Calculated properties

Formula & Symmetry & Theory & Result \\
\hline
Nb$_{4}$Mo$_{2}$C$_{3}$As$_{3}$ & #15 & DFT-r2SCAN & shortest Mo–C bond length 2.17 Å; shortest Nb–C bond length 2.21 Å; shortest Mo–As bond length 2.65 Å \\
Ti$_{4}$Mn$_{3}$Au & #123 & DFT-r2SCAN & shortest Ti–Mn bond length 2.54 Å; shortest Ti–Au bond length 2.84 Å \\
Ba$_{2}$Ag$_{3}$SnBi$_{4}$ & #115 & r2SCAN+rVV10 & shortest Ag–Bi bond length 2.82 Å; shortest Sn–Bi bond length 3.00 Å; shortest Ba–Bi bond length 3.79 Å \\
CH$_{7}$NO & #61 & r2SCAN+rVV10 & shortest H–N bond length 1.02 Å; shortest H–O bond length 1.02 Å; shortest C–H bond length 1.09 Å \\